Simulation summary

Task: estimate the DFT-HSE06 result for ZrSi3C2Ge2 (P-4m2, tetragonal).
Answer: DOS within ~0.2 eV of E_F 0.231 states/eV per atom